[HISS + transition-state theory with r²SCAN prefactors] O-vacancy defect in a-In-Ga-Zn-O of metal composition In:Ga:Zn = 2:3:1 (atomic), 174-atom model no. 5 (remark: a learned potential made the glass; not checked against measurements): log10 of the defect's diffusivity in cm²/s (charge +2, at 100 °C) = -24.1, log10 of the defect's diffusivity in cm²/s (charge +2, at 200 °C) = -19.2, log10 of the defect's diffusivity in cm²/s (charge +2, at 300 °C) = -16.1, log10 of the defect's diffusivity in cm²/s (charge +2, at 400 °C) = -13.9
[optB88-vdW//r²SCAN+rVV10] bare Co(0001), reaction [C5H7O2]* + Ru(tmm)(CO)3 → [C5H7O2]Ru(tmm)(CO)2* + CO (Ru(tmm)(CO)3 = tricarbonyl(trimethylenemethane)ruthenium) at a full inhibitor layer of acetylacetone (enol) (bound by Hacac → C5H7O2* + ½ H2; 2.7 per nm²), 1.47 nm² cell (remark: not checked against measurements; the separated products may be too high): reaction energy (from the separated reactants to the separated products) = 1.17 eV
[optB88-vdW//rev-vdW-DF2] N(CH₃)₂(ads) layer on MoSi₂(110) (tetragonal phase, Mo/Si-term.), lateral cell area: 1.25 nm² (remark: not checked against measurements): mean formation energy per adsorbate (5.6 per nm², against CH4(g), NH3(g) and H2(g)) = 1.49 eV
[r²SCAN-D4//ωB97X-D3(BJ)] the gas-phase dissociation GeCl2(py) → GeCl2 + pyridine, py: pyridine (remark: not checked against measurements): bond dissociation energy at 0 K = 1.03 eV
[LAK with a full core hole on r²SCAN geometries] amorphous mixed oxide of indium, gallium and zinc in the atomic proportions 2:1:2, O atom (neighbours Zn at 2.00 Å (which has 4 O), In at 2.05 Å (6 O), In at 2.09 Å (5 O)), defect-free quenched configuration #3, spectral broadening 1 eV, measured ZnO peak used as the energy calibration standard (remark: not checked against measurements; a learned potential made the glass): peak cross-section of the O K-edge absorption (1st of 4 peaks) = 0.64 Mb, peak cross-section of the O K-edge absorption (2nd of 4 peaks) = 0.72 Mb, peak cross-section of the O K-edge absorption (3rd of 4 peaks) = 0.75 Mb, peak cross-section of the O K-edge absorption (4th of 4 peaks) = 0.40 Mb
[ωB97X-D3(BJ)] gaseous In(NHMe)⁺, doublet, cation of: (methylamido)indium: In-N distance = 2.469 Å
[DD-r²SCAN] beta-Si3N4 [P63/m], B on Si's site next to interstitial H, net spin 0 μB at charge 0 and 1 μB at charge -1, in a metastable form at charge -1 (remark: it has rearranged away from the named sites; one charge is never the lowest (negative U); such values missed their lab check): relaxation energy (charge 0, from the geometry of charge -1) = 1.63 eV, relaxation energy (charge -1, from the geometry of charge 0) = 1.23 eV
[r2SCAN] Re [P6₃/mmc], Al substituting for Re at the I2 intrinsic stacking fault on (0001) (remark: this method missed its lab check; the reference site may not be converged): change in the fault energy per 1% of sites (estimated for a dilute random solution) = 4.2 mJ/m²
[RPBE + a Boltzmann size-effect model] tetragonal NiZn, no grain boundaries, completely diffuse surface scattering, orientation average (remark: not checked against measurements; its bulk resistivity comes from a calculation that missed its lab check): square-wire resistivity at 295 K (5 nm wide) = 27.8 μΩ cm, square-wire resistivity at 295 K (10 nm wide) = 16.2 μΩ cm, square-wire resistivity at 295 K (20 nm wide) = 10.4 μΩ cm, square-wire resistivity at 295 K (50 nm wide) = 6.83 μΩ cm
[rev-vdW-DF2] SiH(NMe2)3 adsorbed on bare W(110), coverage 0.88 per nm², intact (remark: at best metastable, as a reacted form is lower in r2SCAN+rVV10): shortest bond from adsorbate N to surface W = 2.28 Å
[PBEsol ΔSCF on r²SCAN geometries] monoclinic ZrO₂, Ca atom occupying a Zr lattice site, charge -2, atom: Zr with 7 O at 1.96 to 2.32 Å, 3.9 Å from the defect (remark: such values missed their lab check, which had only other elements): core-level Zr 3d binding-energy shift (relative to the perfect crystal) = -0.49 eV
[harmonic transition-state theory on r²SCAN+rVV10//rev-vdW-DF2] elementary step CH₃CN* + O* → CH₂CN* + OH* on Cu(111) (remark: the same calculation in rev-vdW-DF2 missed its lab check on barriers; a lower minimum lies just before the saddle): log10 of the forward rate constant in s⁻¹ (200 °C, per site at unit coverages) = 10.6, log10 of the forward rate constant in s⁻¹ (300 °C, per site at unit coverages) = 10.7, log10 of the forward rate constant in s⁻¹ (400 °C, per site at unit coverages) = 10.9
[rev-vdW-DF2] solid Al(C9H18NO)(C7H13N)H2 (C9H18NO has SMILES CC1(C)CCCC(C)(C)N1[O-], C7H13N has SMILES C1CN2CCC1CC2), molecular crystal, space group P21/m, 2 formula units per primitive cell: density = 1.121 g/cm³, lattice constant along the unique axis = 10.683 Å
[rev-vdW-DF2] TaI₅(ads) on TaSi₂(101̄2) with Si termination (remark: some starts fell apart, so it may be short-lived): zero-point energy change on adsorption = 0.01 eV, net Bader charge on the adsorbate = -0.61 e, work function change on adsorption (one adsorbate per 1.53 nm²) = 0.27 eV, highest harmonic wavenumber of the adsorbate = 143 cm-1
[rev-vdW-DF2//r²SCAN+rVV10] amorphous AlOF, reaction Al(CH3)* + F* + Al(CH3)3(g) → Al(CH3)2* + AlF(CH3)2(g) at a top Al atom (originally bonded to 4 F and 2 O), in a rebuilt form of the surface, 1.39 nm² cell (remark: not checked against measurements; a state may be metastable; one site of one small amorphous model): reaction energy of the ligand's uptake = 0.77 eV
[PBEsol] 3C-SiC, Ga atom occupying a C lattice site, charge state -1: on-site force constant of Ga (in any direction) = 22.8 eV/Å²
[PBEsol on r²SCAN+rVV10 geometries] rutile TiO₂ with 1 Ti replaced by La and 1 by P in a supercell of 8 formula units, lowest-energy configuration found, relaxed to zero stress, space group P1, parent rutile axes with a ≤ b (remark: this method missed its lab check; the rutile cell is partly reconstructed): optical permittivity along a = 4.82, optical permittivity along b = 5.25, optical permittivity along c = 5.80
[r2SCAN] one additional N atom incorporated in an amorphous Ta₄N₅ matrix, in one cell, at the highest saddle of the easiest endless path, with nearby atoms N 1.39, Ta 2.03, Ta 2.07, Ta 2.41 Å away (remark: a learned potential made the glass): Bader charge of N = -1.01 e, rough partial volume of N = 6.5 Å³, largest displacement of a host atom (one of N) = 0.43 Å
[r²SCAN+rVV10 on rescaled rev-vdW-DF2 geometries] substitutional Cu at a site 2.5 Å below the Mo(111) surface (remark: the same calculation in rev-vdW-DF2 missed its lab check on pure metals): substitution energy (Cu taken from solid Cu, Mo returned to solid Mo) = 1.44 eV
[transition-state theory with Eckart tunneling on ωB97M-V//ωB97X-D3(BJ)] gas-phase reaction HF + Si(CH3)(OSiH3)3 → CH4 + SiF(OSiH3)3, second reactant: a molecular model of a methyl; surface modeled: a low-k organosilicate (remark: not checked against measurements): log10 of the reaction probability per collision (100 °C, high-pressure limit) = -24.0, log10 of the reaction probability per collision (200 °C, high-pressure limit) = -19.9, log10 of the reaction probability per collision (300 °C, high-pressure limit) = -17.2, log10 of the reaction probability per collision (400 °C, high-pressure limit) = -15.3
[PBEsol] 2H-AlN, Sbᵢ diffusion, path: the lowest for long-range travel within one plane, charge -1 (remark: depends on the cell's size; a rival form or path lies close; not checked against measurements): lowest principal value of the saddle's elastic dipole less the ground state's orientation average (positive if it expands the crystal) = -6.4 eV, middle principal value of the saddle's elastic dipole less the ground state's orientation average (positive if it expands the crystal) = -6.3 eV, highest principal value of the saddle's elastic dipole less the ground state's orientation average (positive if it expands the crystal) = 19.4 eV
[transition-state theory on optB88-vdW//r²SCAN+rVV10] bare Pt(111) surface, MoO2Cl2 adsorbed on a full inhibitor layer of 3-hexyne (bound by hexyne → C6H9* + ½ H2; 3.0 per nm²), 1.67 nm² supercell, gas pressure 10 Pa (remark: not checked against measurements; with estimated vibrations): log10 of the equilibrium fractional coverage by the intact molecule, ignoring reactions (400 °C) = -7.1
[LAK with a full core hole on r²SCAN geometries] amorphous mixed oxide of indium, gallium and zinc in the atomic proportions 3:1:2, O atom (neighbours Zn at 1.92 Å (which has 5 O), In at 2.07 Å (5 O), In at 2.10 Å (6 O)), defect-free quenched configuration #1, spectral broadening 1 eV, measured ZnO peak used as the energy calibration standard (remark: not checked against measurements; a learned potential made the glass): peak cross-section of the O K-edge absorption (1st of 4 peaks) = 0.73 Mb, peak cross-section of the O K-edge absorption (2nd of 4 peaks) = 0.81 Mb, peak cross-section of the O K-edge absorption (3rd of 4 peaks) = 0.39 Mb, peak cross-section of the O K-edge absorption (4th of 4 peaks) = 0.49 Mb
[RPBE] interfacial W in Mo(110)/bcc Ta(110) matched in a coincidence cell, 1 solute per 0.63 nm², 9:8 surface unit cell match, twist angle 19.5°, Ta strain 1.1% and 1.1% (remark: the same calculation in r2SCAN missed its lab check; an idealized interface, with no sites tried inside the Ta; an atom of the conductor has entered the other material): Rice-Wang change in the work of separation per solute atom (negative if embrittling) (solute on the Ta fracture surface) = 1.71 eV